DFT results

Crystal  System  Theory  Remark  Result
Cu (111), bare  reaction [C5H4N]* + Ru(PhEt)(Et-chd) → [C5H4N]Ru(PhEt)* + Et-chd (Ru(PhEt)(Et-chd) = (1-ethyl-1,4-cyclohexadiene)(ethylbenzene)ruthenium) at a full inhibitor layer of pyridine (bound by pyridine → C5H4N* + ½ H2; 4.7 per nm²), at a gas pressure of 10 Pa, in a 1.48 nm² simulation cell  transition-state theory on r2SCAN+rVV10  not checked against measurements; a surface atom is drawn up, over an unknown barrier; from a constrained structure, not a true saddle; the final products' energy is unknown; with estimated vibrations  base-10 logarithm of the per-site net rate in s⁻¹ at 150 °C, assuming no competing reactions -36.8; base-10 logarithm of the per-site net rate in s⁻¹ at 250 °C, assuming no competing reactions -29.7; base-10 logarithm of the per-site net rate in s⁻¹ at 350 °C, assuming no competing reactions -24.8
4H-SiC(0001), with one H on each top Si atom  reaction Si-H* + Mo(PhEt)2 → Si-Mo(PhEt)(PhEt·H)* (Mo(PhEt)2 = bis(ethylbenzene)molybdenum), 0.98 nm² cell, gas at 10 Pa  transition-state theory on HSE06-D3(BJ)//r2SCAN+rVV10  r2SCAN+rVV10 missed its lab check on sticking probabilities; a higher saddle may lie on the way; a lower path may exist; crowded by its periodic images; on the hexagonally stacked one of this polytype's two terraces; other bonds change too; with estimated vibrations  log k (base 10, k in s⁻¹) for the surface reaction from the adsorbed state at 250 °C -15.3
β-Si$_3$N$_4$(0001) surface with OH and NH densities of 6.0 and 6.0 nm⁻², respectively  reaction O-[C4H12NSi]* + MoCl5 → O-MoCl4* + [C4H12NSi]Cl at a full inhibitor layer of bis(dimethylamino)dimethylsilane (bound by SiMe2(NMe2)2 + H* → SiC4H12N* + C2H7N; 2.0 per nm²), at a gas pressure of 10 Pa, in a 1.50 nm² simulation cell  transition-state theory on HSE06-D3(BJ)//r2SCAN+rVV10  not checked against measurements; an unconfirmed saddle; its electronic state is in doubt; the slab has a lower form; with estimated vibrations  log k (base 10, k in s⁻¹) for the surface reaction from the adsorbed state at 400 °C -15.8
W (110), bare  tris(dimethylamino)silane adsorbed on a full inhibitor layer of aniline (bound by aniline → C6H6N* + ½ H2; 2.7 per nm²), less one molecule per cell,, at a gas pressure of 10 Pa, in a 1.48 nm² simulation cell  transition-state theory on rev-vdW-DF2//r2SCAN+rVV10  not checked against measurements; with estimated vibrations  log10(equilibrium coverage) of the molecularly adsorbed species at 250 °C, as a fraction of sites and with reactions neglected -6.2
Ru (0001), bare  reaction Hf(MeCp)2Me2 → Hf(MeCp)Me2* + MeCp* (Hf(MeCp)2Me2 = dimethylbis(methylcyclopentadienyl)hafnium) at a full inhibitor layer of butanethiol (bound by BuSH → C4H9S* + ½ H2; 5.7 per nm²), at a gas pressure of 10 Pa, in a 1.57 nm² simulation cell  transition-state theory on r2SCAN+rVV10  not checked against measurements; a surface atom is drawn up, over an unknown barrier; from a constrained structure, not a true saddle; the top may be a constrained point on the way into the layer; with estimated vibrations  log10 of the forward prefactor in s⁻¹ at 250 °C, with the adsorbed state as the initial state 11.2; log k (base 10, k in s⁻¹) for the surface reaction from the adsorbed state at 250 °C -58.8
Mo (110), bare  reaction C2H5S* → C2H5* + S* at a full inhibitor layer of diethyl disulfide (bound by Et2S2 → 2 C2H5S*; 2.6 per nm²), slab cell with a surface area of 1.54 nm²  transition-state theory on rev-vdW-DF2//r2SCAN+rVV10  r2SCAN+rVV10 missed its lab check on layers' densities and losses; the loss may only thin the layer; the product can fall back, so it assumes a further step that takes 1 s; the products may lie far above their lowest places; with estimated vibrations  base-10 logarithm of the per-site net rate in s⁻¹ at 150 °C, assuming no competing reactions 8.1; base-10 logarithm of the per-site net rate in s⁻¹ at 250 °C, assuming no competing reactions 6.7; base-10 logarithm of the per-site net rate in s⁻¹ at 350 °C, assuming no competing reactions 5.5; base-10 logarithm of the per-site net rate in s⁻¹ at 450 °C, assuming no competing reactions 4.7
TiN(100) (clean surface)  bis(ethylcyclopentadienyl)ruthenium adsorbed on a full inhibitor layer of (dimethylamino)dimethyl(octyl)silane (bound by SiMe2(nOct)(NMe2) → SiC12H28N* + ½ H2; 1.1 per nm²), slab cell with a surface area of 1.78 nm²  r2SCAN+rVV10  its electronic state is in doubt  smallest separation between an C atom of the molecule and an H atom of an inhibitor 2.50 Å; precursor Ru height above the top non-hydrogen atom of the undisturbed layer 1.7 Å; Bader net charge of the adsorbate 0.02 e
Co (0001), bare  reaction CoCp2 → C10H9Co* + H* (by C-H scission; CoCp2 = bis(cyclopentadienyl)cobalt) at a full inhibitor layer of aniline (bound by aniline → C6H6N* + ½ H2; 2.0 per nm²), less one molecule per cell,, at a gas pressure of 10 Pa, in a 1.47 nm² simulation cell  transition-state theory on optB88-vdW//r2SCAN+rVV10  not checked against measurements; an unconfirmed saddle; its electronic state is in doubt; with estimated vibrations  base-10 logarithm of the reverse rate coefficient in s⁻¹ at 250 °C 4.5
HfO$_2$(-111) (monoclinic, chlorinated, terminal Cl 2.3/nm², bridging Cl 6.9/nm²)  reaction Cl* + MoO2Cl2 → MoO2Cl3* (bound by one of its O in the place of that Cl), at a gas pressure of 10 Pa, in a 1.31 nm² simulation cell  transition-state theory on ωB97M-V//r2SCAN+rVV10  r2SCAN+rVV10 missed its lab check on sticking probabilities; includes the strain of a crowded layer; the product can fall back, so it assumes a further step that takes 1 s  base-10 logarithm of the per-site net rate in s⁻¹ at 150 °C, assuming no competing reactions -10.5; base-10 logarithm of the per-site net rate in s⁻¹ at 250 °C, assuming no competing reactions -11.1; base-10 logarithm of the per-site net rate in s⁻¹ at 350 °C, assuming no competing reactions -11.4; base-10 logarithm of the per-site net rate in s⁻¹ at 450 °C, assuming no competing reactions -11.7
Pt (111), bare  tricarbonyl(trimethylenemethane)ruthenium adsorbed on a full inhibitor layer of butanal (bound by butanal → C4H7O* + ½ H2; 5.4 per nm²), slab cell with a surface area of 1.67 nm²  rev-vdW-DF2//r2SCAN+rVV10  not checked against measurements; the reference layer relaxed to a lower form  molecular adsorption energy, E(surface + molecule) − E(surface) − E(molecule) -0.34 eV
Si(110), with one H on each top Si atom  reaction Si-H* + Hf(NEtMe)4 → Si-NEtMe* + HfH(NEtMe)3 (Hf(NEtMe)4 = tetrakis(ethylmethylamido)hafnium), 1.25 nm² cell, gas at 10 Pa  transition-state theory on r2SCAN+rVV10  this method missed its lab check on sticking probabilities; crowded by its periodic images; from a constrained structure, not a true saddle; with estimated vibrations  log10 of the forward prefactor in s⁻¹ at 250 °C, with the adsorbed state as the initial state 12.3; log k (base 10, k in s⁻¹) for the surface reaction from the adsorbed state at 250 °C -1.4
OH-terminated hexagonal La$_2$O$_3$(0001) at a coverage of 10.0 OH nm⁻²  reaction HfCl4 → HfCl3* + Cl* at a full inhibitor layer of aniline (bound by aniline + OH* → C6H6N* + H2O; 3.3 per nm²), less one molecule per cell,, slab cell with a surface area of 1.20 nm²  optB88-vdW//r2SCAN+rVV10  not checked against measurements; other bonds change too; the inhibitors move aside, over an unknown barrier; the slab has a lower form; the surface has many forms, and lower ones may exist  reaction energy to the adsorbed products, relative to the separated reactants -2.18 eV
Rh (111), bare  reaction [C6H6N]* + HfCl4 → Cl* + [C6H6N]HfCl3 at a full inhibitor layer of aniline (bound by aniline → C6H6N* + ½ H2; 3.0 per nm²), at a gas pressure of 10 Pa, in a 0.99 nm² simulation cell  transition-state theory on r2SCAN+rVV10  not checked against measurements; r2SCAN+rVV10's magnetism here may be an artefact; the separated products may be too high; with estimated vibrations  Arrhenius activation energy for product desorption into the gas phase at 250 °C 1.70 eV; log10(A$_{des}$ / s⁻¹) for the gaseous product at 250 °C 18.9; log10[k$_{des}$(product) (s⁻¹)] at 250 °C 2.6
Si$_{0.5}$Ge$_{0.5}$(100)-(2×1) with the dangling bond of each dimer atom saturated by one H  reaction Si-H* + SiH3Cl → Si-SiH3* + HCl, at a gas pressure of 10 Pa, in a 1.22 nm² simulation cell  transition-state theory on optB88-vdW//r2SCAN+rVV10  r2SCAN+rVV10 missed its lab check on sticking probabilities; one random arrangement of the alloy; with estimated vibrations  base-10 logarithm of the per-site net rate in s⁻¹ at 150 °C, assuming no competing reactions -15.3; base-10 logarithm of the per-site net rate in s⁻¹ at 250 °C, assuming no competing reactions -12.0; base-10 logarithm of the per-site net rate in s⁻¹ at 350 °C, assuming no competing reactions -9.8; base-10 logarithm of the per-site net rate in s⁻¹ at 450 °C, assuming no competing reactions -8.2
hydroxylated monoclinic ZrO2(-111), with 4.5 bridging OH per nm², carrying the product of Ru(chd)(CO)3 → Ru(chd)(CO)2* + CO  H2 adsorbed, slab cell with a surface area of 1.33 nm²  r2SCAN+rVV10  not checked against measurements  molecular adsorption energy, E(surface + molecule) − E(surface) − E(molecule) -0.12 eV
a-SiO$_2$ (4.1 OH/nm²)  reaction C8H18O3P* + H2O → OctPO3H2 + OH* at a full inhibitor layer of octylphosphonic acid (bound by OctPO3H2 + OH* → PC8H18O3* + H2O; 4.1 per nm²), slab cell with a surface area of 1.45 nm²  rev-vdW-DF2//r2SCAN+rVV10  r2SCAN+rVV10 missed its lab check on layers' densities and losses; one patch of a glass that a learned potential made; the reference surface relaxed to a lower form; the slab has a lower form  reaction energy to the adsorbed products, relative to the separated reactants -0.40 eV; reaction energy between isolated reactants and isolated products 0.90 eV; by-product desorption energy 1.30 eV
disordered RuO2 layer on Ru(0001), with 3.8 OH per nm² (a model of ruthenium's native oxide)  reaction O-H* + Ti(NMe2)4 → O-Ti(NMe2)3* + HNMe2 (Ti(NMe2)4 = tetrakis(dimethylamido)titanium), 1.57 nm² cell, gas at 10 Pa  transition-state theory on rev-vdW-DF2//r2SCAN+rVV10  this method missed its lab check on sticking probabilities; a structure isn't fully relaxed; includes a change of the surface's moments; includes a rearrangement of the surface; its electronic state is in doubt; one patch of a glass that a learned potential made  base-10 logarithm of the per-site net rate in s⁻¹ at 150 °C, assuming no competing reactions 4.2; base-10 logarithm of the per-site net rate in s⁻¹ at 250 °C, assuming no competing reactions 4.2; base-10 logarithm of the per-site net rate in s⁻¹ at 350 °C, assuming no competing reactions 4.1; base-10 logarithm of the per-site net rate in s⁻¹ at 450 °C, assuming no competing reactions 4.1
OH-covered wurtzite CoO(0001) (5.7 bridging OH/nm²) as a model for the native oxide on Co  MoO2Br2 adsorbed, slab cell with a surface area of 1.40 nm²  r2SCAN+rVV10  includes a rearrangement of the surface  shift in the slab cell's dipole moment caused by adsorption (positive end towards vacuum counted as positive) -0.24 e Å; adsorption-energy ZPE correction 0.03 eV
model native oxide of copper, Cu$_2$O(100) with 5.6 bridging OH per nm², holding the surface product of O-H* + WCl$_5$ → O-WCl$_4$* + HCl  reaction WCl4* + H2 → WHCl3* + HCl, at a gas pressure of 10 Pa, in a 1.43 nm² simulation cell  transition-state theory on HSE06-D3(BJ)//r2SCAN+rVV10  not checked against measurements  Arrhenius activation energy at 250 °C, relative to the adsorbed state 1.13 eV; log k (base 10, k in s⁻¹) for the surface reaction from the adsorbed state at 250 °C 2.3; base-10 logarithm of the reverse rate coefficient in s⁻¹ at 250 °C 8.0; Arrhenius activation energy for product desorption into the gas phase at 250 °C 0.35 eV; log10[k$_{des}$(product) (s⁻¹)] at 250 °C 11.5; log10 of the reactive sticking coefficient at 250 °C -13.5
amorphous Si$_2$N$_2$O surface model with NH$_2$, OH and NH groups at respective areal densities of 1.7, 3.4 and 3.4 nm⁻²  reaction O-H* + Hf(MeCp)2Me(OMe) → O-Hf(MeCp)2(OMe)* + CH4 (Hf(MeCp)2Me(OMe) = methoxo(methyl)bis(methylcyclopentadienyl)hafnium), at a gas pressure of 10 Pa, in a 1.18 nm² simulation cell  transition-state theory on rev-vdW-DF2//r2SCAN+rVV10  this method missed its lab check on sticking probabilities; its edge-sharing tetrahedra may be unusually reactive; one patch of a glass that a learned potential made; the slab has a lower form; with estimated vibrations  log k (base 10, k in s⁻¹) for the surface reaction from the adsorbed state at 250 °C 2.0
bare (001) face of TiSi$_2$ in the C54 structure (Strukturbericht notation)  reaction Hf(NMe2)4 → Hf(NMe2)3* + NMe2* (Hf(NMe2)4 = tetrakis(dimethylamido)hafnium) at a full inhibitor layer of butylphosphonic acid (bound by BuPO3H2 → PC4H10O3* + H*; 3.8 per nm²), slab cell with a surface area of 1.57 nm²  rev-vdW-DF2//r2SCAN+rVV10  not checked against measurements; from a constrained structure, not a true saddle; the slab has a lower form; the top may be a constrained point on the way into the layer  energy of the transition state with respect to the separated reactants 1.53 eV; activation barrier relative to the adsorbed state 2.26 eV; increase in TS energy caused by the inhibitor, relative to the uninhibited surface, each at its best site 4.14 eV
Ta (110), bare  (dimethylamino)trimethylsilane adsorbed, at a gas pressure of 10 Pa, in a 1.23 nm² simulation cell  transition-state theory on r2SCAN+rVV10  -  log10(equilibrium coverage) of the molecularly adsorbed species at 250 °C, as a fraction of sites and with reactions neglected -3.0